Simulation summary

the gas-phase abstraction SiH(N(CH3)2)3 + Br → SiH(N(CH2)(CH3))(N(CH3)2)2 + HBr; collision-limit rate theory on ωB97M-V//ωB97X-D3(BJ) (remark: no saddle was found, and the real rate may be far lower); upper bound on log10(k∞/cm³ molecule⁻¹ s⁻¹) at 100 °C -10.5; upper bound on log10(k∞/cm³ molecule⁻¹ s⁻¹) at 200 °C -9.9; upper bound on log10(k∞/cm³ molecule⁻¹ s⁻¹) at 300 °C -9.7; upper bound on log10(k∞/cm³ molecule⁻¹ s⁻¹) at 400 °C -9.5
CpHf(NMe2)3/Ni(111) (clean surface), associative (non-dissociative) adsorption at 1.20 nm⁻²; rev-vdW-DF2 (remark: partly dissociated, with a bond stretched by over 18%); shortest bond from adsorbate Hf to surface Ni 2.64 Å
the gas-phase ion-pair formation e⁻ + Ru(CO)4(NCMe) → Ru(CO)3(NCMe)⁻ (rearranged) + CO⁺ + e⁻, NCMe: acetonitrile; r2SCAN-D4//ωB97X-D3(BJ) (remark: not checked against measurements); Eth (thermochemical, 0 K) 13.83 eV
gas-phase reaction Ta(N(CH3)2)5 + CH3 → Ta(CH3NCH2)(N(CH3)2)4 + CH4; r2SCAN-D4//ωB97X-D3(BJ) (remark: the same calculation in ωB97M-V missed its lab check on transition metals' reaction enthalpies); enthalpy change of the reaction at 298 K -75.4 kJ mol⁻¹
bare bixbyite Y2O3(111), reaction Y* + SnCl4(g) → [1 Sn in Y's place, with 1 Cl adsorbed]* + YCl3(g) at a top Y atom (originally bonded to 5 O), 1.94 nm² cell; HSE06-D3(BJ)//r2SCAN+rVV10 (remark: not checked against measurements); conversion reaction energy -0.57 eV
gas-phase dissociative ionization e⁻ + ZnMe2(SMe2) → ZnMe(SMe2) + CH3⁺ + 2 e⁻; CCSD(T)//ωB97X-D3(BJ) (remark: not checked against measurements); Eth (thermochemical, 0 K) 13.04 eV
O vacancy near the nitrided SiO2/4H-SiC interface (polar faces), 2.1 Å into the amorphous SiO2 from interface 1, the Si face, (0001), of 4H-SiC against nitrided SiO2, total charge 0, reaction: Si-Si + HF → Si-F + H-Si; r2SCAN+rVV10 + transition-state theory with a kT/h prefactor (remark: one path at one site in one model; an end point may not be fully relaxed; not checked against measurements); log10(kf/s⁻¹) with zero-point energy correction at 125 °C 4.6; log10(kf/s⁻¹) with zero-point energy correction at 400 °C 8.2; common logarithm of the zero-point-corrected back-reaction rate in s⁻¹ at 125 °C -27.2; common logarithm of the zero-point-corrected back-reaction rate in s⁻¹ at 400 °C -10.6
the aqueous cleavage of the Ga-N bond of Ga(OH)F(H2O)-NHGa(OH)2(H2O) (a cluster model of GaN) by HF, 3 further explicit waters, etchant at 1 mol/L, a path on which the metal first binds the new group; ωB97M-V/SMD//B3LYP-D4 (remark: this method missed its lab check; includes the metal's uptake of water; the metal may hold too few waters; forms with a further bridge, which can be much lower, were left out); reactant complex (RC) electronic energy relative to infinitely separated reactants -78.5 kJ mol⁻¹; electronic energy of transition state 1 (gallium–fluorine bond formation) referenced to the infinitely separated reactants -78.4 kJ mol⁻¹; ΔEel of the intermediate vs. separated reactants (scissile bond intact, new non-aqua ligand on the metal) -111.1 kJ mol⁻¹; electronic energy change from the isolated reactants to transition state 2 (Ga-N bond dissociation) -43.5 kJ mol⁻¹; electronic energy ΔE of the product complex referenced to the free reactants -106.9 kJ mol⁻¹
free-standing (0001) film of hexagonal La2O3, space group P-3m1, 6 cation layers thick, indices on the 3.9×3.9×6.1 Å cell, (2×2) cell, no passivation, 1 substitutional Al on La per 53 Å² supercell, dopants at mid-slab; one-shot HSE06 on r2SCAN+rVV10 orbitals and geometries (remark: not checked against measurements); solution energy (taking up corundum and giving off hexagonal La2O3) 1.236 eV per Al
baddeleyite-type HfO2, Si_Hf–W_Hf, total spin moment of 2 μB in the 0 charge state and 1 μB in the -1 charge state, with a metastable structure in the -1 charge state; DD-r2SCAN (remark: the host also self-traps holes; such values missed their lab check); emission FWHM at 0 K for hole capture in charge state -1 0.49 eV
tantalum impurity at the CSL Σ9 (221)[1-10] symmetric tilt boundary in fcc iridium, substitutional at the most compressed Ir site, one solute per 0.89 nm²; r2SCAN meta-GGA (remark: this method missed its lab check); ΔE_seg (bulk Ir substitutional reference, negative = exothermic segregation) 0.18 eV
Al3O3N in non-crystalline form, reaction Al-N + H2 → Al-H + H-N of one molecule with one Al-N bond, single typical site, bond length 1.89 Å, target Al coordination: 1 O and 3 N, leaving N coordination: 4 Al, angles to the bond at N: 82°, 88°, 114°; PBE0-D3(BJ) on r2SCAN+rVV10 geometries (remark: barely checked against measurements; a learned potential made the glass; other bonds change too; probably about 0.2 eV too low, to judge by coupled cluster on molecules; the search is unsure in glasses with a metal; the attacked bond doesn't fully break); TS energy (relative to the isolated molecule and bare glass) 2.77 eV; ETS − E(lowest state of the molecule beside the bond) 0.84 eV
GaAs (F-43m) with Hf on 3.12% of the Ga sites (6.9×10²⁰ cm⁻³), periodic array of neutral dopants, at the undoped r2SCAN lattice, no spin-orbit coupling; TASK on r2SCAN geometries (remark: not checked against measurements); calculated mean energy of the majority-spin in-gap impurity band above the valence band maximum 1.60 eV; calculated lower edge of the spin-up (majority) impurity band in the bandgap relative to EV 1.51 eV; calculated height of the majority-spin in-gap dopant band top above the VB edge 1.64 eV; occupancy of the majority-spin in-gap impurity band 71 %; in-gap IB weight on Hf (majority spin, ↑) 63 %; in-gap IB weight on the NN atoms of Hf (majority spin, ↑) 4 %
4H-SiC (P63mc), S_C–Va_C, hk configuration on C sites, total magnetic moment 1 μ_B for q = +3 and 0 μ_B for q = +2; HISS (remark: the pair isn't bound at some charges; such values missed their lab check); luminescence band width at 0 K for capture of an electron by the defect with charge +3 0.42 eV
GaN, F_N–Li_Ga, charge +1, spin 1/2, about Cs symmetry, nucleus: F with 1 Li at 2.07 Å and 3 Ga at 2.13 to 2.26 Å, part of the defect, 3.42 Å from the atom with the most spin; r2SCAN on HSE06 geometries (remark: in a test radical the isotropic part was over 25% off the all-electron value); ¹⁹F isotropic hyperfine interaction A_iso -3.72 MHz; anisotropic hf coupling A_aniso of ¹⁹F (A∥ = A_iso + 2A_aniso) 3.46 MHz
V2N (P-31m), Au_V defect; RPBE on r2SCAN geometries (remark: not checked against measurements); heat of solution of gold (references: bulk Au and bulk V) 4.20 eV
amorphous indium gallium oxide with an atomic In:Ga ratio of 2:1, In atom (bonded to 5 O; to 6 O without the defect; 1.80 Å from the defect) at an O vacancy (charge +2; the missing O was bonded to 4 In; nearest metals In at 1.8 Å, In at 2.3 Å, In at 2.5 Å, In at 2.8 Å and Ga at 3.5 Å); r2SCAN meta-GGA (remark: such values missed their lab check, which had only other elements; a learned potential made the glass; includes a lasting rearrangement of the glass); ¹¹⁵In C_Q 194 MHz; electric field gradient asymmetry parameter 0.56
AlN(000-1) under H coverage, reaction AlCH3(g) → AlCH3* (adsorption of a growth species), three in four outer atoms covered by H, A = 1.00 nm²; r2SCAN+rVV10 (remark: its k-points omit Γ, so the gap may be too wide); slab HOMO level before adsorption, relative to the vacuum level -4.27 eV; slab LUMO energy before adsorption, vacuum-referenced -0.69 eV
amorphous indium zinc oxide with an atomic In:Zn ratio of 5:1, O atom (bonded to 2 In and 1 Zn; 2.88 Å from the defect) at an O vacancy (charge 0; the missing O was bonded to 2 In and 1 Zn; nearest metals In at 1.2 Å, In at 2.1 Å, Zn at 2.2 Å, Zn at 3.1 Å and In at 3.4 Å); LAK on r2SCAN geometries (remark: such values missed their lab check; a learned potential made the glass; the sign means little, as η is near 1); nuclear quadrupole coupling constant C_Q of ¹⁷O -3.81 MHz
reaction ZrBr4(g) + 13/3 [Al(CH3)2Cl]2(g) → ZrAl3(s) + 13/3 Al(CH3)Cl2(g) + 4/3 AlBr3(g) + 13 CH3(g); RPBE//rev-vdW-DF2 (remark: this method missed its lab check, putting depositions too far uphill); electronic energy change of the reaction, ΔE 26.28 eV; ΔrG at 200 °C, pi = 1 bar for every gas 15.51 eV; ΔrG at 300 °C, pi = 1 bar for every gas 13.57 eV; ΔrG at 400 °C, pi = 1 bar for every gas 11.66 eV
an extra Ag atom in amorphous Si3N4, charge -1, Fermi level at mid-gap, mean over cells' lowest sites; r2SCAN meta-GGA (remark: not checked against measurements; a learned potential made the glass; the guest binds to a flaw of the glass in some cells); dissolution energy relative to bulk Ag 1.95 eV; E_sol vs. isolated Ag atom -0.92 eV
Al3GaP4 (P-43m), Ni_Al defect, chemically ordered alloy; HSE06 hybrid DFT (remark: this method missed its lab check on levels); luminescence band width at 300 K for capture of an electron by the defect with charge 0 0.27 eV
amorphous SiO2 of low density, one NO molecule, at one cell's lowest site, centred 3.28 Å from the nearest atom of the undisturbed glass, closest contact N to O 3.12 Å; rev-vdW-DF2 on r2SCAN+rVV10 geometries (remark: not checked against measurements; the glass is a bond-switching model; the search can miss sites where the gas takes an electron or reacts); solution energy (relative to the free gas, negative if bound) -0.25 eV
reaction Cu(acac)2* → Cu(acac)* + acac* on Al-terminated θ-CuAl2(001) precovered with 1.6 CH3CH(CH2)CH3 per nm², 1.83 nm² cell, acac: acetylacetonate; rev-vdW-DF2 (remark: the surface itself rearranges; counts from the reactant's rearranged layer); d(Cu–O) at the transition state for the bond being cleaved 2.29 Å; imaginary frequency of the transition state (magnitude, rigid slab) 40 cm⁻¹; net atomic Bader charges summed over the adsorbate in the transition state -3.65 e; ΔE_ZPE‡ for the forward reaction -0.01 eV
pseudomorphic Si0.5Ge0.5 on Si(001), Si atom (bonded to 4 Si at 2.35 to 2.62 Å; 2.1 Å from the defect's centre; 0.7 Å into the Si from the interface) at a Si vacancy (charge -2; 2.0 Å into the Si from the interface) in a stack; r2SCAN ΔSCF on HSE06 geometries (remark: atoms' shifts narrowly missed their lab check; one small model of the interface; the frozen core made Si's shifts 12% too large in test molecules; includes this model's interface dipole); Si 2p XPS peak shift towards higher binding energy from the mean peak position inside defect-free Si0.5Ge0.5 -0.83 eV
orthorhombic (Pca2_1) ZrO2(001) ferroelectric capacitor with Ti-terminated TiN(111) electrodes at zero bias, 8 cation planes thick, rock-salt TiN strained to fit the film, abrupt single-domain model, polarization counted from cubic fluorite, with 1/2 F added for each outermost cation at its top interface, polarized away from the top interface; TASK on r2SCAN+rVV10 geometries (remark: the same calculation in HSE06 missed its lab check; a band edge is near the Fermi level in r2SCAN+rVV10, so carriers may spill into the film; electrons in the film probably pin an interface's barrier); Φn (P pointing away from the interface) 0.92 eV; electron barrier height for polarization directed toward the interface 0.15 eV; Φp (P pointing away from the interface) 4.23 eV; depth of the valence-band maximum below the electrode Fermi level (P toward the interface) 4.99 eV
diffusion of the O self-interstitial along the (10-14) twin boundary in corundum Al2O3, charge 0; r2SCAN meta-GGA (remark: this method missed its lab check); segregation energy referenced to the identical defect in bulk Al2O3 (negative values favor segregation) -2.12 eV
amorphous indium zinc oxide with an atomic In:Zn ratio of 1:1, O atom (bonded to 2 In and 2 Zn; 2.65 Å from the defect) at an O vacancy with one H 2.2 Å away (charge -1; as H on metal; the missing O was bonded to 2 In and 1 Zn; the metals nearest to the vacant site are In at 1.6 Å, In at 1.8 Å, Zn at 2.3 Å, In at 3.2 Å and In at 3.3 Å); r2SCAN meta-GGA (remark: not checked against measurements; a learned potential made the glass; the structure isn't a minimum in HSE06; it may ionize in a larger cell; metals trap two of the electrons, and in HSE06 such forms are almost never as stable as charge +1; without the cell's charged background, about 0.2 eV higher per unit of positive charge; with the core hole its sign may differ); O 1s binding energy shift in the initial-state approximation, relative to the O mean in the pristine film 0.07 eV; O 1s binding energy shift without final-state effects, relative to the same atom in the absence of the defect -0.10 eV
Cl-covered Si0.5Ge0.5(100)(2×1) (two Cl per dimer, one on each atom), one impact of a neutral 5 eV H atom, normal incidence, impact parameter 0.53 Å to Cl (2.0 Å above the top) and 1.22 Å to Ge (at the top), slab at 0 K, at the instant of peak force on the projectile; r2SCAN meta-GGA (remark: not checked against measurements; one trajectory, not a mean); potential energy with respect to the substrate at rest and the projectile at infinite separation 3.41 eV
amorphous Ga-Zn oxide (Ga:Zn = 1:5), O atom (bonded to 1 Ga and 3 Zn; 2.99 Å from the defect) at interstitial H (charge -1; as H on metal; nearest metals Zn at 1.6 Å, Zn at 1.8 Å, Zn at 3.1 Å, Zn at 3.2 Å and Ga at 3.3 Å); HSE06 on r2SCAN geometries (remark: such values missed their lab check; a learned potential made the glass; usually not the lowest form at this charge); nuclear quadrupole coupling constant C_Q of ¹⁷O 2.76 MHz
GeSe2 in non-crystalline form, reaction Se-Se + CH3OH → Se-OCH3 + H-Se of one molecule with one Se-Se bond, at one 2.31 Å bond picked for a low product, with the attacked Se bonded to 1 Se and 1 Ge, and the leaving Se to 1 Se and 1 Ge at an angle of 108° to the bond; r2SCAN on r2SCAN+rVV10 geometries (remark: not checked against measurements; a learned potential made the glass); energy of the pre-reaction complex relative to the gas-phase molecule and the bare glass -0.18 eV
amorphous InGaZnO4 surface with OH at an areal density of 6.9 nm⁻², Si atom (in C2H7NSi; bonded to H and N, and to 2 O of the surface) of the adsorbed product of the step O-H* + O-SiH(NMe2)2* → (O)2SiH(NMe2)* + HNMe2 (earlier: SiH(NMe2)3 binds at O-H and loses NMe2 as HNMe2), surface coverage 0.86 nm⁻²; HSE06 ΔSCF on r2SCAN+rVV10 geometries (remark: its lab check passed, but had no case like this; one small patch, and a learned potential made the glass; the surface is metastable, as it has a lower form; the product may have lower forms); Si 2p3/2 core-level binding energy (CLBE, from the surface's pre-adsorption vacuum level, aligned to one measured peak) 106.01 eV